According to spline MEAM (force field), open-framework Si (Si24) has a transverse speed of sound in a polycrystal of 4.633 km/s and an elastic Debye temperature of 559.3 K. Measurements on Si (Fd-3m) find a transverse speed of sound of 5.32 km/s (298 K, quasi-isotropic) and a Debye temperature of 649 K (0 K, from elastic constants). According to rev-vdW-DF2, PtHfS4 in P3m1, no. 156 (fixed HfSnS4 cell) has a theoretical band gap of 0.98 eV. At the r²SCAN level, CdNiGe8 in C222, no. 21 shows a density of states within about 0.2 eV of the Fermi level of 0.370 states/eV per atom. According to PW91, PtZrSi2 in Pmn2_1, no. 31 has a density of states within about 0.2 eV of the Fermi level of 0.266 states/eV per atom. According to vdW-DF-cx, ordered Si1.5Ge0.5C in Cm, no. 8 (remark: doubtful: it includes the strain energy of another functional's geometry) has an energy of formation of 0.16 eV/atom. At the EAM (force field) level, Ni3PtCo3W in P-4m2, no. 115 (ε_[110] = -2%, uniaxial) shows an energy relative to the unstrained cell of 1.507 meV/atom and a uniaxial stress, positive in tension of -2.230 GPa. According to r²SCAN, ReO3-type WO3 (remark: doubtful: it includes the strain energy of another functional's geometry) has an energy relative to the P4/nmm structure of 35.34 meV/atom. According to GGA-PBE, GaPb2SbO6 in P4/mmm, no. 123 ((100) plane strained biaxially by -2%) has a volume of 12.7 Å³/atom. At the GGA-PBE level, Mn3Co3AsSbP in P-6 (at 5 GPa) shows a net moment of 1.05 μB/atom. At the GGA-PBE level, rhombohedral Al4C3 shows a lowest optical phonon at the zone centre (negative if imaginary) of 169.1 cm⁻¹. At the GGA-PBEsol level, ordered Ta0.5Nb0.5N in P3m1, no. 156 (pressure: 5 GPa) shows a volume of 12.6 Å³/atom. According to Stillinger-Weber (force field), Zn3SeTe2 in I-4m2, no. 119 (ε_[001] = -1.2%, uniaxial) has an energy relative to the unstrained cell of 0.663 meV/atom and a uniaxial stress, positive in tension of -0.663 GPa.